DFT results

Calculations on PdSi2Ti in No. 11 (under an applied pressure of 6 GPa) with DFT (PBEsol) yield a volume per atom of 14.1 Å³/atom.
With WC, we obtain for BeO2Zn in No. 156 (+1.5% (0001) biaxial strain, out-of-plane dimension fixed) a calculated band-gap energy of 2.07 eV.